Simulation summary

| compound | symmetry | theory | remark | average volume per atom [Å³/atom] |
|---|---|---|---|---|
| Au<sub>4</sub>Pd<sub>4</sub>Cr | I4/mmm | r²SCAN | not the ground state | 16.0 |